MoN (P63/mmc), neutral Mo vacancy (site 1 of 2), 32-atom cell by PBEsol → average outward relaxation of the first-neighbor shell around the defect 0.029 Å, max. displacement of host atoms 0.164 Å